Computed values

1. Y2ScCS2 in P63/mmc: DFT-PBEsol calculated energy band gap 0.00 eV